Calculated properties

r²SCAN predicts that hexagonal Sc10Sb3As3 (P-62m) has a lattice constant a of 8.199 Å and a lattice constant c of 5.814 Å.
r²SCAN gives CuPSe (Pnma) a lattice constant a of 11.51 Å, a lattice constant b of 3.735 Å, a lattice constant c of 5.401 Å, a density of 4.965 g/cm³, a mean distance to the nearest neighbour of 2.227 Å and a shortest distance between two atoms of 2.195 Å.